{"compound": "non-crystalline SiO2 with free OH at an areal density of 1.4 nm⁻²", "system": "etch step (*O)3Si(OH) + H2O(g) → (*O)2Si(OH)2 + *OH (H2O breaking the Si-O back bond), initial coordination shell of the reacting Si: 4 O at 1.62, 1.63, 1.65 and 1.66 Å, scissile bond 1.66 Å, supercell area 1.45 nm²", "method": "HSE06-D3(BJ)//r2SCAN+rVV10", "remark": "not checked against measurements; one patch of a glass that a learned potential made; one site of one small amorphous model; the surface is metastable, as it has a lower form", "pre-reaction adsorption energy (negative = favorable) [eV]": -0.69, "energy of the product state with respect to the non-interacting reactants [eV]": -1.72}